When tungsten thiotetrabromide in P-1 is calculated with DD-r2SCANH, the calculated E_gap is 2.94 eV. We ran DFT-r2SCAN on Cd4HgS4Te in Cm (-1.6% (001) biaxial strain) and found that its calculated E_gap is 0.46 eV. We ran DFT-HSE06 on Sn2SiSe3S in Cc and found that its calculated E_gap is 1.88 eV. When MnFeZn4 in Immm (+2.25% shear deformation between [100] and [001]) is calculated with PBEsol+DMFT, the calculated E_gap is 0.00 eV. We ran DFT-HSE06 on Co2HfSi2 in I4/mmm ([110] axis strained uniaxially by +1%) and found that its calculated E_gap is 0.00 eV. We ran WC on TiVFeCo in F-43m (+1.6% biaxial strain in the (001) plane) and found that its calculated E_gap is 0.00 eV. When Al3B4P5As2 in Imm2 (+1.5% biaxial strain in the (010) plane, other dimensions held) is calculated with DFT-HSE06, the calculated E_gap is 0.81 eV. When IrPt4Ag3 in P3m1 (+1.5% biaxial strain parallel to (0001), zero out-of-plane strain) is calculated with DFT-PBEsol, the calculated E_gap is 0.00 eV. When YbPt5 in Cm is calculated with DFT-PBEsol (remark: 4f levels left out), the calculated E_gap is 0.00 eV. When Ag2CaSiS4 in Pmn21 is calculated with DFT-HSE06, the calculated E_gap is 3.01 eV. We ran optB88-vdW on GeSi13 in Cm ([010] axis strained uniaxially by +1.6%) and found that its calculated E_gap is 0.53 eV. We ran LC-ωPBE on CaGeAs2O8 in C2/m and found that its calculated E_gap is 10.32 eV. When PtRh3Al in Imm2 is calculated with vdW-DF-cx, the calculated E_gap is 0.00 eV. When Ni2Se3 in R-3m (with the lattice vectors of Pt2Se3) is calculated with rev-vdW-DF2, the calculated E_gap is 0.00 eV. We ran DSH on C12H12N2Te2 in P-1 and found that its calculated E_gap is 3.32 eV. We ran DFT-HSE06 on SrB2S4 in I4/m and found that its calculated E_gap is 3.83 eV.